Computed values

HSE06 gives gold on a lattice site (Au<sub>Ge</sub>) in diamond-cubic Ge (in its lowest form at each charge) (remark: the spin is unsure) an ε(-/0) − E<sub>v</sub> of 0.25 eV, a d(E<sub>T</sub> − E<sub>V</sub>)/dp, 0/-1 level of -5 meV/GPa and a pressure coefficient of the (0/-1) transition level relative to the conduction band, as depth below the CBM of 56 meV/GPa. In experiments on Ge (Fd-3m), the defect level above the valence band is 0.15 eV (for Au, acceptor, Au- ion).

PBEsol ΔSCF on HSE06 geometries predicts that an O atom (bonded to 3 Hf at 2.03 to 2.17 Å; 5.2 Å from the defect's centre; 1.1 Å into the amorphous HfO2 from the SiO2/HfO2 interface nearest the channel's upper face) at an O vacancy (charge 0; 0.1 Å into the amorphous SiO2 from the SiO2/HfO2 interface nearest the channel's upper face) in a stack of HfO<sub>2</sub>/SiO<sub>2</sub>/Si(001) (remark: atoms' shifts narrowly missed their lab check; one small model of the interface; a final state kept from drawing electrons into an empty level; includes this model's interface dipole) has an E<sub>B</sub>(O 1s) − mean E<sub>B</sub>(O 1s, interior of defect-free a-SiO<sub>2</sub> on the upper channel face) of -1.49 eV, an initial-state part of the O 1s shift relative to the mean line inside the amorphous SiO<sub>2</sub> on the channel's upper face without the defect of -0.29 eV and a relaxation (final-state) component of the O 1s BE shift with respect to the mean line in the undefected amorphous SiO<sub>2</sub> on the channel's upper face of -1.20 eV.

binary-encounter-Bethe (BEB) theory on Hartree-Fock orbitals with an ωB97M-V threshold predicts that gaseous TiCl3(OiPr) (name: trichloro(isopropoxo)titanium) (remark: not checked against measurements) has a k<sub>iz</sub> (Maxwellian, T<sub>e</sub> = 2 eV) of 2.5e-16 m³/s.

ωB97X-D3(BJ) predicts that gaseous NbF5(py)⁻ (doublet, anion of: pentafluoro(pyridine)niobium) has a maximum F–Nb–N valence angle of 180 °.

rev-vdW-DF2 gives Sc(MeCp)3 adsorbed on Al/Sc-terminated Al3Sc(111) precovered with 2.5 CH3CH(CH2)CH3 per nm² (2.03 nm² cell) (remark: this method missed its lab check on clean surfaces) an adsorption energy, with more negative values meaning stronger binding of -1.61 eV and an adsorption energy difference from the bare surface (positive if weaker) of 0.02 eV.

r2SCAN gives the complex formed by the carbon self-interstitial and vanadium replacing silicon in 4H-SiC (4H polytype, charge 0, Cs symmetry, local vibrational mode: the 3rd highest of 3, mostly of atoms other than the defect's C, in a phonon gap) (remark: its lab check passed, but had no case like this) a Δω<sub>harm</sub> (¹²C→¹³C at defect C) of -2.1 cm-1 and a harmonic frequency shift on substituting ¹³C for ¹²C at a neighbouring site 1.35 Å from the defect C atom of -11.7 cm-1.

B3LYP-D4/C-PCM with no outer waters gives the uncharged aqueous species [Zr(C<sub>4</sub>H<sub>5</sub>NO<sub>4</sub>)(OH)<sub>2</sub>(H<sub>2</sub>O)<sub>2</sub>] (distorted pentagonal bipyramidal, singlet, ligand bound by 1 amine N and 2 carboxyl O; ligand, in any protonation state: L-aspartate) a longest Zr–water bond distance of 2.366 Å.

harmonic transition-state theory on RPBE//rev-vdW-DF2 predicts that the reaction cyclo[CCCHCHCHCH]* → CCHCHCHCHC* on Si/Ti-terminated C54-TiSi2(131) (axes a < b < c) (remark: a much lower path may exist) has a log10 of the forward rate constant in s⁻¹ at 200 °C of -0.1, a log10 of the forward rate constant in s⁻¹ at 300 °C of 2.4, a log10 of the forward rate constant in s⁻¹ at 400 °C of 4.2 and a 300 °C reverse rate constant, log10(k/s⁻¹) of 7.1.

HSE06 on r2SCAN geometries predicts that an O atom (bonded to 3 In at 2.04 to 2.11 Å) (the higher in coupling of 2 such) in amorphous In<sub>2</sub>O<sub>3</sub> (a-In<sub>2</sub>O<sub>3</sub>) (defect-free, quenched sample 5) (remark: such values missed their lab check; a learned potential made the glass) has a ¹⁷O C_Q of 5.61 MHz.

r2SCAN+rVV10 gives the reaction N-AlCl2* + NH2 → N-AlCl(NH2)* + Cl (ligand's substitution by a radical; following N-H* + AlCl3 → N-AlCl2* + HCl; the grafted Al is bonded to one N and two NH2 of the surface) on AlN (10-10) facet with one Al–NH<sub>2</sub> bond per top Al and one N–H bond per top N (0.93 nm² cell) a final length of the Al-N bond formed in the reaction of 1.85 Å.

DD-RSH-CAM gives beryllium replacing silicon (Be<sub>Si</sub>) in zircon-type ZrSiO<sub>4</sub> an ε(2-/-) − E<sub>v</sub> of 2.87 eV and an E<sub>c</sub> − ε(2-/-) of 5.13 eV.

HSE06 predicts that F replacing one Se atom in isolated 1L puckered SnSe has an equilibrium charge state at midgap of 1 e, a q<sub>max</sub> (stable charge states) of 1 e and a minimum stable charge state of -1 e.

HISS + transition-state theory with r2SCAN prefactors gives interstitial H in amorphous In-Sn-Zn oxide (In:Sn:Zn = 1:1:1) (mean over samples) (remark: a learned potential made the glass; the activation energy is too high, to judge by measurements on In-Ga-Zn oxides) a log10 of the effective defect diffusivity in cm²/s at 100 °C, Fermi level at the conduction band minimum, including trapping at charge -1 of -21.5, a log10 of the effective defect diffusivity in cm²/s at 200 °C, Fermi level at the conduction band minimum, including trapping at charge -1 of -17.2, a log10 of the effective defect diffusivity in cm²/s at 300 °C, Fermi level at the conduction band minimum, including trapping at charge -1 of -14.4 and a log10 of the effective defect diffusivity in cm²/s at 400 °C, Fermi level at the conduction band minimum, including trapping at charge -1 of -12.4.

HSE06 predicts that N_O with added F near the a-HfO<sub>2</sub>/a-In<sub>2</sub>O<sub>3</sub> interface (2.3 Å into the amorphous In2O3 from interface 1) (remark: one site in one model; its depth differs with its charge; this method missed its lab check) has an isotropic 14N hyperfine parameter at the most spin-polarized atom in charge state +5 of 135.7 MHz.

LDA on rescaled PBEsol geometries gives the [0001] step on the (10-10) surface of Co (space group P6<sub>3</sub>/mmc) (unreconstructed, one layer high) (remark: the same calculation in r2SCAN+rVV10 missed its lab check) a step energy per unit length normalized to that of the step along [-12-10] of 1.30 and an E<sub>step</sub> per unit length (extrapolated to L → ∞ from terrace widths L = 3.7–13.5 Å) of 179.5 meV/Å.

r2SCAN predicts that F on O's site in amorphous In-Ga-Zn oxide (In:Ga:Zn = 1:3:2) (at an O site originally bonded to Ga at 1.84 Å, Ga at 1.85 Å, Zn at 1.99 Å, Fermi level at the conduction band minimum, against ½F2 and ½O2) (remark: a learned potential made the glass; not checked against measurements; one site in one model; it settled at another place or with other bonds) has a formation energy in charge state +1 of -0.86 eV.

PBEsol + Kubo-Greenwood predicts that Co<sub>35</sub>Al<sub>65</sub> (amorphous) (melt-quenched, begun with parallel moments, atoms at rest, two spin channels in parallel) (remark: this method missed its lab check on glasses; spin mixing could raise it; a learned potential made the glass) has a residual dc resistivity of 200 μΩ-cm.

r2SCAN+rVV10 predicts that a free-standing (100) film of 6 cation layers cut from θ (C2/m) Al2O3 (indexed on a 11.8 × 2.9 × 5.6 Å cell, 2×1 cell, with 1 × (3 O replaced by 2 N) on each face per 33 Å² cell) (remark: not checked against measurements) has a deviation of the cation interplanar spacing d_1,2 from its bulk value (planes indexed from the surface, averaged over the two film surfaces) of 8.6 %, a deviation of the cation interplanar spacing d_2,3 from its bulk value (planes indexed from the surface, averaged over the two film surfaces) of 0.3 % and a deviation of the cation interplanar spacing d_3,4 from its bulk value (planes indexed from the surface, averaged over the two film surfaces) of 0.1 %.

r2SCAN+rVV10 predicts that single Cd atom on freestanding monolayer 1H-WSe<sub>2</sub> with one W and three adjacent Se atoms removed from the upper face (remark: this method missed its lab check) has an E<sub>b</sub> at the lowest-energy site, relative to the free atom (positive = bound) of 1.23 eV, an energy at the penetration transition state, referenced to the free atom of -0.80 eV, an energy change on moving one Cd atom from the bulk to its most stable site of 0.10 eV, a relative energy of the pass-through transition state (zero: Cd atom in its bulk) of 0.53 eV, a ΔE at the most stable site, relative to an adatom on the defect-free sheet of -1.01 eV and an energy at the through-sheet saddle point with respect to an adatom on the defect-free sheet of -0.58 eV.

r2SCAN+rVV10//rev-vdW-DF2 gives MoOCl<sub>3</sub>* → MoOCl<sub>2</sub>* + Cl* on Mo(110) precovered with 10.7 H/nm² (1.12 nm² cell) (remark: the same calculation in rev-vdW-DF2 missed its lab check on clean surfaces' barriers; the barrier may be too low, as DFT didn't follow the whole path) an energy of the activated complex relative to the reactant in the gas phase of -4.40 eV and a ΔE<sub>TS</sub> relative to the clean surface (gas-phase reference for both) of 1.17 eV.

a mean-field microkinetic model on rev-vdW-DF2 (worse than guessing on published processes) gives thermal ALD of CuAl2 on Al-terminated θ-CuAl2(001) from [Cu(iPr-amd)]2, then AlH(CH3)2 (doses: 10 Pa for 2 s then 100 Pa for 10 s, with 5 s purges, iPr-amd: N,N'-diisopropylacetamidinate) (remark: this model missed its lab check; the precursor already loosens a ligand as it lands; the model has no sink for the precursor's carbon, so any that stays limits growth; saturation is unsure, as dense layers rebuild the surface; the cycles deposit an excess of the co-reactant's metal, off the film's composition, with solid AlN favoured; the co-reactant alone keeps depositing its own metal) a net growth per cycle (GPC) of Al at 400 °C of 1.6e+06 atoms/nm² and a net growth per cycle (GPC) of Cu at 400 °C of 0.19 atoms/nm².

r2SCAN on r2SCAN+rVV10 geometries gives an unsupported (-111) nanosheet comprising 6 cationic layers of m-Hf<sub>0.5</sub>Zr<sub>0.5</sub>O<sub>2</sub> (P21/c) (Hf and Zr in alternate planes, with 2 H2O taken up on each face, doped with 1 Sr for Hf and 1 O vacancy per 44 Å² cell, dopants in the middle layers) (remark: not checked against measurements; sensitive to the arrangement of H; its sign can depend on which middle layer the dopants took) a doping-induced change in the vacuum-level step (face with the higher undoped vacuum level minus face with the lower) of -0.11 eV.

r2SCAN predicts that a Si dangling bond (backed by two O and one Si) with added O near the interface of SiO2 on Si0.75Ge0.25(110) strained to Si (1.4 Å into the amorphous SiO2 from interface 1) (remark: one site in one model; shallow levels aren't counted; a lower structure may be missing; the passivant also bonds to other atoms) has a thermodynamically stable charge state for all Fermi levels in the Si<sub>0.75</sub>Ge<sub>0.25</sub> gap of -1 e.

r2SCAN on HSE06 geometries gives Au on Si's site next to S on Si's site in diamond cubic Si (space group Fd-3m) (charge +1, spin 1, about C3v symmetry, nucleus: Si with 4 Si at 2.34 to 2.36 Å, 3.85 Å from the atom with the most spin, mean of 6 alike) (remark: the ground state is unsure) an atomic spin population (Voronoi partitioning) of 0.041 electrons.